ωB97M-V//PBE0-D3(BJ) predicts that the gas-phase reaction PbCl3 → PbCl2 + Cl has a reaction enthalpy for bond cleavage at 298 K of 105.1 kJ/mol, a ΔG (298 K, 1 bar) of 70 kJ/mol, a ΔG (500 K, 1 bar) of 44 kJ/mol and a ΔG (700 K, 1 bar) of 18 kJ/mol.
RPBE//r2SCAN+rVV10 gives the etch step *Ti + *OH + HF(g) + HF(g) → *Ti-F + HF(g) + H2O(g) (HF turning OH into H2O, with a second HF as the proton's relay) on hydroxylated TiO<sub>2</sub>(001) (anatase), 4.7 terminal OH nm⁻² (A = 1.28 nm² per surface cell) (remark: not checked against measurements) an activation barrier relative to the adsorbed state of 0.80 eV and an E<sub>TS</sub> − E<sub>separated</sub> reactants of 0.06 eV.
r2SCAN-D4//ωB97X-D3(BJ) predicts that the gas-phase dissociative electron attachment e⁻ + SnMe3I → SnMe2I + CH3⁻ (remark: not checked against measurements) has a 0 K thermochemical threshold energy of 2.72 eV.
ωB97M-V//ωB97X-D3(BJ) gives electron-impact ion-pair formation from gas-phase ZrO(OH) yielding ZrO⁺ and OH⁻ (remark: not checked against measurements) a 0 K thermochemical threshold energy of 10.08 eV.